DFT results

According to LAK with a full core hole on r²SCAN geometries, an O atom (neighbours Zn at 1.99 Å (which has 4 O), In at 2.16 Å (5 O), In at 2.17 Å (6 O), In at 2.46 Å (3 O); 2.4 Å from the defect) at an O vacancy (charge 0; the missing O was bonded to 3 In and 1 Ga; nearest metals In at 1.4 Å, Ga at 2.1 Å, In at 2.3 Å, In at 2.6 Å and Zn at 3.3 Å) in a-In–Ga–Zn–O with cation ratio In:Ga:Zn = 3:2:1 (remark: such values missed their lab check; a learned potential made the glass; it may ionize in a larger cell) has a shift of the onset of the O K-edge absorption (relative to the same atom without the defect) of -0.08 eV and a shift of the centroid of the O K-edge absorption (relative to the same atom without the defect) of -0.14 eV. At the r²SCAN with half a core hole level, an O atom (neighbours Zn at 1.91 Å (which has 4 O), Zn at 2.00 Å (4 O), Zn at 2.01 Å (4 O), In at 2.13 Å (4 O); 2.89 Å from the defect) at an O vacancy (charge 0; the missing O was bonded to 1 In and 2 Zn; nearest metals Zn at 1.4 Å, Zn at 1.7 Å, In at 1.9 Å, Zn at 3.4 Å and Zn at 3.5 Å) in non-crystalline In-Zn oxide of metal composition In:Zn = 1:1 (remark: such values missed their lab check; a learned potential made the glass) shows a shift of the onset of the O K-edge absorption (relative to the same atom without the defect) of -0.12 eV and a shift of the centroid of the O K-edge absorption (relative to the same atom without the defect) of -0.14 eV.